DFT results

Q: What does r2SCAN+D3(BJ) give for TeSeO$_{4}$ (Pmc2$_{1}$) (remark: doubtful: the cell and its end members may not have kept one structure)?
A: The E$_{mix}$ (ref. SeO$_{2}$ and TeO$_{2}$, both Pmc21) is -4.125 meV/atom.